Computed values

## hexagonal GaN, Fe_Ga–Mg_Ga complex, charge -1, spin 5/2, about Cs symmetry, nucleus: Ga with 4 N at 1.91 to 1.96 Å, 3.16 Å from the atom with the most spin, mean of 2 alike
DD-PBE0 on HSE06 geometries results
remark: the isotropic part lacks core polarization
isotropic hf interaction constant a of ⁶⁹Ga: 9.43 MHz
dipolar hyperfine coupling T(⁶⁹Ga) (A∥ = A_iso + 2T): 1.43 MHz

## zinc-blende GaAs in F-43m, no. 216, point defect Fe_i, charge +2, spin 2, about C3v symmetry, nucleus: Ga with 4 As at 2.43 to 2.52 Å and 1 Fe at 3.00 Å, 3.0 Å from the atom with the most spin, mean of 3 alike
r2SCAN on HSE06 geometries results
remark: the isotropic part lacks core polarization; in a test radical the isotropic part was over 25% off the all-electron value
isotropic hf interaction constant a of ⁶⁹Ga: 4.74 MHz
dipolar hyperfine coupling T(⁶⁹Ga) (A∥ = A_iso + 2T): 0.20 MHz

## monoclinic Ga2O3, Zn_Ga–H_i complex, charge +1, spin 1/2, on the Ga site with 4 O at a mean 1.84 Å, about C1 symmetry, nucleus: Ga with 4 O at 1.81 to 1.91 Å, 1.91 Å from the atom with the most spin
HSE06 hybrid DFT results
remark: the isotropic part lacks core polarization
isotropic hf interaction constant a of ⁶⁹Ga: -65.2 MHz
dipolar hyperfine coupling T(⁶⁹Ga) (A∥ = A_iso + 2T): -1.01 MHz

## InGaZnO4 in P2/m, Co on Ga's site, Ga and Zn ordered in rows, charge -1, spin 3/2, about Cs symmetry, nucleus: Ga with 5 O at 1.85 to 2.20 Å, 3.31 Å from the atom with the most spin, mean of 2 alike
r2SCAN on HSE06 geometries results
remark: the isotropic part lacks core polarization; in a test radical the isotropic part was over 25% off the all-electron value
isotropic hf interaction constant a of ⁶⁹Ga: 9.18 MHz
dipolar hyperfine coupling T(⁶⁹Ga) (A∥ = A_iso + 2T): 0.57 MHz